Computed values

Compound & Symmetry & System & Method & Remark & Result \\
\hline
OH-terminated α-cristobalite SiO$_{2}$(101) with 4.9 single Si-OH groups per nm² & - & band of the umbrella of CH3 bonded to O (3 modes per cell) at the reacting site after the step O-H* + Si(nPr)(OMe)3 → O-Si(OMe)3* + C3H8, in-plane cell area of 1.6 nm² & rev-vdW-DF2 & such values missed their lab check in r2SCAN+rVV10; the product may have lower forms & harmonic wavenumber (intensity-weighted mean) 1431 cm-1 \\
diamond-cubic germanium & Fd$\bar{3}$m & F at an interstitial site neighboring substitutional Al (F$_{\mathrm{i}}$–Al$_{\mathrm{Ge}}$), at the measured lattice, charge 0, C1 but nearly Cs symmetry, local vibrational mode: the 3rd highest of 4, an asymmetric Ge-Al-Ge stretch & GGA-PBEsol & the cell may be too small & harmonic wavenumber (64-site cell, one k-point) 385 cm-1 \\
amorphous InGaZnO$_{4}$ slab bearing 6.9 OH per square nanometer of surface & - & band of the bend of OH bonded to Ga (mixed with the bend of OH bonded to two Zn; one mode per cell) at the reacting site before the step O-H* + O-SiH2(NEt2)* → (O)2SiH2* + HNEt2 (earlier: SiH2(NEt2)2 binds at O-H and loses NEt2 as HNEt2), in-plane cell area of 1.2 nm² & r²SCAN+rVV10 & such values missed their lab check in r2SCAN+rVV10; one small patch, and a learned potential made the glass & harmonic wavenumber 826 cm-1 \\
β-Si$_{3}$N$_{4}$(0001) with 6.0 NH$_{2}$/nm² and 6.0 NH/nm² & - & band of the rock of NH2 bonded to Si (mixed with the wag of NH2 bonded to Hf and Si; the higher in wavenumber of 2 such; 2 modes per cell) at the reacting site after the step N-H* + HfBr4 → N-HfBr3* + HBr, in-plane cell area of 1.5 nm² & r²SCAN+rVV10 & such values missed their lab check in r2SCAN+rVV10; the product may have lower forms & harmonic wavenumber (intensity-weighted mean) 895 cm-1; harmonic wavenumber with D in place of H 699 cm-1 \\
hexagonal lanthanum(III) oxide & - & Y-on-La substitution neighboring an Al-on-La substitution (Y$_{\mathrm{La}}$–Al$_{\mathrm{La}}$), charge 0, C1 but nearly Cs symmetry, local vibrational mode: the 3rd highest of 4 & PBEsol at r²SCAN's lattice & its lab check passed, but had no case like this & harmonic wavenumber 630 cm-1 \\
Si(100)-(2×1) with coadsorbed OH and H (one pair per dimer, all OH along one edge of the dimer row) & - & band of the Hf-Cl stretch of Cl bonded to Hf (3 modes per cell) at the reacting site before the step O-H* + O-HfCl3* → (O)2HfCl2* + HCl (earlier: HfCl4 binds at O-H and loses Cl as HCl), in-plane cell area of 1.2 nm² & rev-vdW-DF2 & - & harmonic wavenumber (intensity-weighted mean) 355 cm-1 \\
4H-silicon carbide & - & vanadium-on-Si substitution neighboring a Mg-on-Si substitution, 4H polytype, charge +1, Cs symmetry, local vibrational mode: the highest of 4, mostly of atoms other than the defect's Mg, in a phonon gap & r²SCAN & its lab check passed, but had no case like this & harmonic wavenumber 668 cm-1; harmonic wavenumber (²⁶Mg in place of ²⁴Mg at the defect's Mg) 666 cm-1 \\
m-hafnium dioxide & - & S-on-O substitution neighboring a N-on-O substitution (S$_{\mathrm{O}}$–N$_{\mathrm{O}}$), charge +1, at a 3-fold site of O, C1 symmetry, local vibrational mode: the only one & r²SCAN & its lab check passed, but had no case like this; may lie within the host's longitudinal optical band & harmonic wavenumber 844 cm-1; harmonic wavenumber (³⁴S in place of ³²S at the defect's S) 841 cm-1 \\
bare Rh(111) surface & - & band of the antisymmetric N-C stretch of CH3 bonded to N (mixed with the rock of CH3 bonded to N; the lower in wavenumber of 2 such; one mode per cell) at the reacting site before the step NMe2* + H* → HNMe2 (earlier: HNMe2 dissociates at a bond to H), in-plane cell area of 1.0 nm² & rev-vdW-DF2 & such values missed their lab check in r2SCAN+rVV10 & harmonic wavenumber 990 cm-1 \\
monoclinic gallia & - & N-on-O substitution neighboring a Li-on-Ga substitution (N$_{\mathrm{O}}$–Li$_{\mathrm{Ga}}$), charge +2, at a 3-fold site of O and a 4-fold site of Ga, C1 symmetry, local vibrational mode: the highest of 3 & r²SCAN & its lab check passed, but had no case like this & harmonic wavenumber 1119 cm-1; harmonic wavenumber (80-site cell, one k-point) 1115 cm-1; harmonic wavenumber (¹⁵N in place of ¹⁴N at the defect's N) 1097 cm-1 \\
cubic diamond (carbon) & - & substitutional B neighboring substitutional Al (B$_{\mathrm{C}}$–Al$_{\mathrm{C}}$), charge +1, nearly C3v symmetry, local vibrational mode: the 2nd highest of 2 & HSE06 at r²SCAN's lattice & - & harmonic wavenumber 1379 cm-1 \\
cubic Y2O3 & Ia-3 & Ca on Y's site next to N on O's site, charge +3, C1 symmetry, local vibrational mode: the highest of 3 & HSE06 at r²SCAN's lattice & its lab check passed, but had no case like this & harmonic wavenumber 1150 cm-1 \\
wurtzite AlN & P63mc & Y on Al's site next to interstitial H, charge +1, Cs symmetry, local vibrational mode: the 2nd highest of 4, a bend or wag of H across its bond to N & PBEsol at r²SCAN's lattice & - & harmonic wavenumber 983 cm-1 \\
hexagonal gallium(III) nitride & - & B-on-Ga substitution neighboring an As-on-N substitution (B$_{\mathrm{Ga}}$–As$_{\mathrm{N}}$), charge +4, C1 symmetry, local vibrational mode: the highest of 5 found about its light atoms, an asymmetric N-B-N stretch & HSE06 at r²SCAN's lattice & further local modes may be missing & harmonic wavenumber 1176 cm-1 \\
bare Ir(111) & - & band of the symmetric Ir-C stretch of CH2 bonded to two Ir (one mode per cell) at the reacting site after the step Me* → CH2* + H* (earlier: Me is adsorbed alone), 1.0 nm² cell & r²SCAN+rVV10 & such values missed their lab check in r2SCAN+rVV10; other bonds also changed, which the equation doesn't show; the product may have lower forms & harmonic wavenumber 611 cm-1; harmonic wavenumber with D in place of H 575 cm-1 \\
2H-tungsten diselenide & P6$_{3}$/mmc & Se-site vacancy neighboring a P-on-Se substitution (V$_{\mathrm{Se}}$–P$_{\mathrm{Se}}$), 2H polytype, at the measured lattice, charge -1, C1 symmetry, local vibrational mode: the 3rd highest of 3 & RPBE & may lie within the host's longitudinal optical band & harmonic wavenumber 310 cm-1 \\
α-aluminium oxide & R$\bar{3}$c & O-site vacancy neighboring a C-on-O substitution (V$_{\mathrm{O}}$–C$_{\mathrm{O}}$), charge -1, C1 symmetry, local vibrational mode: the highest of 2 & PBEsol at r²SCAN's lattice & its lab check passed, but had no case like this & harmonic wavenumber 1037 cm-1 \\
cubic magnesia (MgO) & Fm$\bar{3}$m & H at an interstitial site neighboring a Ti-on-Mg substitution (H$_{\mathrm{i}}$–Ti$_{\mathrm{Mg}}$), charge -1, C3v symmetry, local vibrational mode: the 2nd highest of 2, 2-fold degenerate & r²SCAN & - & harmonic wavenumber 1621 cm-1; harmonic wavenumber (D in place of the defect's H) 1165 cm-1 \\